Computed values

We ran r²SCAN on Te on As's site next to a vacancy of As in CuAu-I ordered InGaAs2 (P-4m2) (In and Ga in alternate (001) planes (the real alloy is mostly random), charge 0, atom: Te with 2 Ga at 2.70 Å and 2 In at 2.81 to 3.43 Å, part of the defect) and found that its ground-state Bader charge of Te is -0.51 e.